Simulation summary

Task: estimate the r2SCAN meta-GGA result for BiPt$_2$SbAs$_2$ in P2$_1$.
Answer: formation energy per atom -0.46 eV atom⁻¹

Q: What does AM05 give for Ga$_6$PAs$_5$ in C2 (remark: doubtful: it includes the strain energy of another functional's geometry)?
A: The formation energy per atom is -0.34 eV atom⁻¹.

Q: What does SevenNet-0 (machine-learned potential) give for Y$_2$ZnGeN$_4$ in I$\bar{4}$2m?
A: The formation energy per atom is -0.77 eV atom⁻¹.

Task: estimate the r2SCAN meta-GGA result for BiSc$_2$Se in Pmmn.
Answer: formation energy per atom -1.30 eV atom⁻¹

Q: What does MACE-MPA-0 (machine-learned potential) give for Ni2PdIn2 in P3m1?
A: The formation energy per atom is -0.20 eV atom⁻¹.

Q: What does BEEF-vdW give for CdNi$_3$ in I4/mmm (remark: doubtful: it includes the strain energy of another functional's geometry)?
A: The formation energy per atom is 0.15 eV atom⁻¹.

Q: What does MS0 give for Ni$_3$Ti$_5$ in P4/mmm (remark: doubtful: it includes the strain energy of another functional's geometry)?
A: The formation energy per atom is -0.32 eV atom⁻¹.

Task: estimate the r2SCAN meta-GGA result for TiTaNbN3 in P3m1.
Answer: formation energy per atom -1.39 eV atom⁻¹